We ran HSE06 ΔSCF on r²SCAN+rVV10 geometries on a surface Zn atom (bonded to O and 2 F, and to Cl of the adsorbate; 0.2 Å below the adsorbate-free surface's top heavy atom) beside intact adsorbed SiMe3Cl on fluorinated wurtzite ZnO(10-10), with 11.9 F per nm² (coverage 0.75 per nm²) (remark: its lab check passed, but had no case like this; the surface is metastable, as it has a lower form; at best metastable, as a reacted form is lower; a bond of the surface opens) and found that its Zn 2p3/2 binding energy shift relative to the substrate peak is 0.81 eV.